{"compound": "C11H12ClFN2O2", "space_group": "P-1", "method": "r²SCAN+rVV10", "occupation n_2p per N atom": 3.9, "occupied N 2p band center relative to the valence band maximum [eV]": -6.39, "occupation n_3p per Cl atom": 5.1, "occupied Cl 3p band center relative to the valence band maximum [eV]": -4.00, "occupation n_2p per F atom": 5.2, "occupied F 2p band center relative to the valence band maximum [eV]": -6.90}
{"compound": "monoclinic InBi2S4F", "space_group": "C2/m", "method": "r2SCAN", "occupation n_5p per In atom": 1.1, "occupied In 5p band center relative to the valence band maximum [eV]": -3.54, "occupation n_3p per S atom": 4.6, "occupied S 3p band center relative to the valence band maximum [eV]": -1.95, "occupation n_2p per F atom": 5.7, "occupied F 2p band center relative to the valence band maximum [eV]": -2.92}